Calculated properties

## HfSc2O5 [Cmcm]
r2SCAN results
magnetic moment per atom: 0.00 μB/atom

## Zn2PbAgO4 [I-42m]
r2SCAN results
computed band-gap energy: 0.00 eV

## Ti4Ge2N7 [R-3m]
r²SCAN+rVV10, from the optical spectrum results
ħω_p (Drude): 3.86 eV

## AlLiS2 [P-4m2]
r2SCAN results
volume: 19.5 A^3/atom